Compound; Space group; Case; Functional; Remark; Calculated band gap E_g [eV]
Cs3NaTe4; Immm; -; PBEsol; doubtful: the gap is so narrow that the bands may be crossed or inverted; 0.11
(010)-oriented MnCr2TaO8 surface; Cmmm; 9.6 Å thick layer; HSE06; not the ground state; 0.00
(11-20)-oriented GeSi8C surface; R3m; 5.6 Å thick layer; HSE06; -; 0.00
(100)-oriented ErMn2Si2 surface; I4/mmm; 7.7 Å thick layer; PBEsol+DMFT; 4f levels left out; 0.00
Sn2O3; R-3; isolated sheet, 1-layer-thick film; sX-LDA; -; 3.60
LaIrIn2; Cmcm; -; rev-vdW-DF2; -; 0.00
ZnSnF6; R-3; -; HSE06; -; 6.25
Zr2VCu3; R-3m; -; r2SCAN; -; 0.00
(100)-oriented Sr2TaO4 surface; I4/mmm; 8.0 Å thick layer; HSE06; -; 0.00
Ni3P; -; slab cut parallel to the (001) plane, thickness ≈ 10 Å, Cu substituted for the outermost Ni; PBEsol; -; 0.00
BaCd; Pm-3m; (110) surface, 5.9 Å film; HSE06; -; 0.00
(100)-oriented TiPtPdAu surface; I-4m2; 7.9 Å thick layer; HSE06; -; 0.00
(100)-oriented MgCdS2 surface; P-4m2; 18.3 Å thick layer; HSE06; -; 3.07
(100)-oriented GaAlAsSb surface; Pmm2; 14.6 Å thick layer; HSE06; -; 1.04
BaSrGe3; Cmcm; (001) surface, 8.4 Å film; HSE06; -; 0.00
SnGe3S2TeSe; Cm; -; PBEsol; doubtful: the gap is so narrow that the bands may be crossed or inverted; 0.09
Sn2Ge4Te3S3; Pm; -; LDA; -; 0.23
(11-20)-oriented NiAs-type CoSb surface; -; 3.8 Å thick layer; r2SCAN+SOC; -; 0.00
HfMo2O8; C2/m; -; r2SCANh; -; 4.24
ScAsS4; I-4; -; evGW0@r2SCAN; -; 3.24
Sc2Te; C2/m; (100) surface, 7.5 Å film; PBEsol; -; 0.00
Au4Ag5In; -; slab cut parallel to the (100) plane, slab thickness of about 7 Å, surface indexed in the ordered cell; vdW-DF-C09; -; 0.00
CaNiIn2; Cmcm; -; HSEsol; -; 0.00
Cs2AuCdO; P21/m; -; HSEsol; -; 0.00